Calculated properties

## 3C-CSi in F-43m, Au_C, in the q = +1 charge state
HSE06 results
remark: rough, as its electronic state depends on the k-points; the force constants are rough
Au self-force constant along the softest principal axis: 14.2 eV/Å²
intermediate principal on-site spring constant k_mid of gold: 14.5 eV/Å²
largest eigenvalue of the on-site force-constant matrix of Au: 21.1 eV/Å²